[rev-vdW-DF2] amorphous InGaZnO4 with 6.9 OH per nm², band of the Ga-O stretch of OH bonded to Ga (mixed with the bend of OH bonded to two Zn; the lower in wavenumber of 2 such; 2 modes per cell) at the reacting site before the step O-H* + AlMe3 → O-AlMe2* + CH4, 1.2 nm² cell (remark: such values missed their lab check in r2SCAN+rVV10; one small patch, and a learned potential made the glass): intensity-weighted harmonic frequency ΣI_iω_i/ΣI_i = 632 cm-1
[rev-vdW-DF2] α-cristobalite SiO2(101) slab bearing 4.9 single silanols (≡Si-OH) per square nanometer of surface, band of the Si-O stretch of O bonded to Si and Zr (mixed with the Zr-O stretch of O bonded to Si and Zr; one mode per cell) at the reacting site after the step Zr-O-H* + HfCl4 → Zr-O-HfCl3* + HCl (earlier: ZrCl4 binds at O-H and loses Cl as HCl, then H2O replaces the grafted group's Cl with OH, releasing HCl (three times)), cell area 1.6 nm² (remark: such values missed their lab check in r2SCAN+rVV10; the product may have lower forms): harmonic normal-mode frequency = 984 cm-1
[DFT-r2SCAN] ferroelectric orthorhombic HfO2, C–C complex (C_O–C_O), charge -1, at a 4-fold site of O, C1 symmetry, local vibrational mode: the 2nd highest of 2, an asymmetric Hf-C-Hf stretch (remark: its lab check passed, but had no case like this; may lie within the host's longitudinal optical band): mode frequency (harmonic) = 828 cm-1, harmonic LVM frequency ω of the doubly ¹³C-labeled defect (both ¹²C replaced) = 804 cm-1, harmonic vibrational wavenumber after ¹⁶O → ¹⁸O isotopic substitution of one O atom near the defect = 825 cm-1
[rev-vdW-DF2] clean Mo(110), band of the B-Cl stretch of Cl bonded to B and two Mo (mixed with the Mo-B stretch of B bonded to two Cl and three Mo; B-Cl stretch of Cl bonded to B and Mo; one mode per cell) at the reacting site after the step BCl3 → BCl2* + Cl*, cell area 1.1 nm² (remark: such values missed their lab check in r2SCAN+rVV10; the product may have lower forms): harmonic normal-mode frequency = 525 cm-1
[DFT-PBEsol] (0001) face of beta-Si3N4 carrying 6.0 NH2 sites and 6.0 NH sites per nm², band of the symmetric N-H stretch of hydrogen-bonded NH2 bonded to Hf and Si (one mode per cell) at the reacting site after the step N-H* + HfI4 → N-HfI3* + HI, cell area 1.5 nm² (remark: such values missed their lab check in r2SCAN+rVV10; the product may have lower forms): harmonic normal-mode frequency = 3263 cm-1
[r²SCAN+rVV10] otherwise H-passivated (110) surface of Si, gain peak (mostly the umbrella of CH3 bonded to Si) in the infrared difference spectrum (after less before, reacting groups only, field normal to the surface, 20 cm-1 line width) of the step Ga(CH3)3(g) → Ga(CH3)2* + CH3* (at two bonded surface atoms (bare Si and bare Si)), cell area 1.3 nm² (remark: the product may have lower forms): harmonic normal-mode frequency = 1244 cm-1
[r²SCAN+rVV10] clean Ru(0001), band of the in-plane vibration of H bonded to three Ru (the lower in wavenumber of 2 such; one mode per cell) at the reacting site after the step BH3 → BH2* + H*, cell area 1.0 nm² (remark: such values missed their lab check in r2SCAN+rVV10; the product may have lower forms): harmonic normal-mode frequency = 703 cm-1, harmonic wavenumber ν̃ of the deuterated analogue (D instead of H) = 497 cm-1
[rev-vdW-DF2] hydroxylated α-Al2O3(0001) with a bridging OH density of 15.3 nm⁻², band of the rock of CH2 bonded to C and Si (mixed with the rock of CH3 bonded to C; rock of CH2 bonded to two C; the higher in wavenumber of 2 such; one mode per cell) at the reacting site after the step O-H* + Si(nPr)Cl3 → O-Si(nPr)Cl2* + HCl, cell area 1.4 nm² (remark: such values missed their lab check in r2SCAN+rVV10; the product may have lower forms): harmonic normal-mode frequency = 790 cm-1